DFT results

Crystal; Space group; System; Functional; Remark; Result
rhombohedral Sn3Te4; R-3m, #166; +0.75% (0001) biaxial strain; HSE06; -; density of states within about 0.2 eV of the Fermi energy 0.185 states/eV per atom
tetragonal Mn2B (dimanganese boride); I4/mcm, #140; P = 8 GPa; r²SCAN; -; density of states within about 0.2 eV of the Fermi energy 0.755 states/eV per atom
Al (aluminium); -; [001], [110] shear strain component = +2.25%; r²SCAN; -; "density of states within about 0.2 eV of the Fermi energy 0.349 states/eV per atom; mean Fermi velocity ⟨vF⟩ 15.37 10⁵ m/s; energy relative to the unstrained structure 1.317 meV/atom; shearing stress (τ) 1.249 GPa"
Pd2Cu3In2; C2/m; on the lattice of Pd2Au3In2; LDA; -; density of states within about 0.2 eV of the Fermi energy 0.329 states/eV per atom
monoclinic PbRuLaSi; P21/m, #11; uniaxially strained by +2% along [010]; PBEsol; -; "density of states within about 0.2 eV of the Fermi energy 0.413 states/eV per atom; energy relative to the unstrained structure 3.193 meV/atom; uniaxial stress (+ tensile, − compressive) 2.436 GPa"
tetragonal NiCoFe2Pd; P4mm, #99; -; HISS; -; "density of states within about 0.2 eV of the Fermi energy 0.226 states/eV per atom; spin polarisation near the Fermi level -18.45 %; largest on-site spin moment 3.451 Bohr magnetons"
MoCu4; I4/m; -; vdW-DF2; -; density of states within about 0.2 eV of the Fermi energy 1.012 states/eV per atom
tetragonal V5Te4; I4/m, #87; -; BEEF-vdW; doubtful; "density of states within about 0.2 eV of the Fermi energy 0.722 states/eV per atom; spin polarisation near the Fermi level 39.84 %; largest on-site spin moment 2.165 Bohr magnetons"
tetragonal Al2PtRu2IrMn2; P-4m2, #115; -; PBEsol+SOC; -; "density of states within about 0.2 eV of the Fermi energy 0.657 states/eV per atom; largest on-site spin moment 3.163 Bohr magnetons; maximum absolute m_orb over all atomic sites 0.063 Bohr magnetons"
CsCl-type scandium monoantimonide; -; -; HSEsol; -; density of states within about 0.2 eV of the Fermi energy 0.478 states/eV per atom
Sb4SSe5; C2/m; -; EV93; -; density of states within about 0.2 eV of the Fermi energy 0.108 states/eV per atom
orthorhombic Sn4CoRuCa2; Amm2, #38; +1% (001) biaxial strain; HSE06; -; "density of states within about 0.2 eV of the Fermi energy 0.411 states/eV per atom; energy relative to the unstrained structure 2.263 meV/atom; average in-plane normal stress (+ tensile, − compressive) 1.696 GPa"
cubic Cu7Nb; Fm-3m, #225; -1.6% (001) biaxial strain; PBEsol; doubtful; "density of states within about 0.2 eV of the Fermi energy 0.685 states/eV per atom; largest on-site spin moment 0.820 Bohr magnetons"
U2Pt2In; P4/mbm; -; LDA; not the ground state; "density of states within about 0.2 eV of the Fermi energy 2.693 states/eV per atom; spin polarisation near the Fermi level 68.86 %; largest on-site spin moment 1.323 Bohr magnetons"
tetragonal Al3Ni4Ta; P4/mmm, #123; -; rSCAN; -; density of states within about 0.2 eV of the Fermi energy 0.624 states/eV per atom
cubic Cu7Rh; Fm-3m, #225; +2% (001) biaxial strain; OFR2; -; density of states within about 0.2 eV of the Fermi energy 0.449 states/eV per atom
hexagonal Ag3Cd; P63/mmc, #194; -1.5% (0001) biaxial strain; vdW-DF; -; density of states within about 0.2 eV of the Fermi energy 0.235 states/eV per atom
tetragonal PdRhLaSbAs; P4/nmm, #129; -1.5% (001) biaxial strain; r²SCAN; doubtful; density of states within about 0.2 eV of the Fermi energy 0.397 states/eV per atom
orthorhombic AgCuPt2Mn4; C222, #21; -; PBEsol; -; "density of states within about 0.2 eV of the Fermi energy 0.425 states/eV per atom; spin polarisation near the Fermi level -0.37 %; largest on-site spin moment 3.464 Bohr magnetons"
tetragonal Au8Ti; I4/mmm, #139; -; TM; -; density of states within about 0.2 eV of the Fermi energy 0.715 states/eV per atom
orthorhombic Sn2Co2Cu; Pmma, #51; -0.8% (100) biaxial strain; TASK; -; "density of states within about 0.2 eV of the Fermi energy 0.417 states/eV per atom; spin polarisation near the Fermi level -8.34 %; largest on-site spin moment 1.114 Bohr magnetons"
rutile-type ruthenium oxide; -; -; MS-B86bl; -; density of states within about 0.2 eV of the Fermi energy 0.492 states/eV per atom
tetragonal GaCuMg4; I422, #97; +2.4% (110) biaxial strain; HSE06; -; density of states within about 0.2 eV of the Fermi energy 0.290 states/eV per atom
rhombohedral SnIn2Cu4; R-3m, #166; P = 12 GPa; rSCAN; -; density of states within about 0.2 eV of the Fermi energy 0.314 states/eV per atom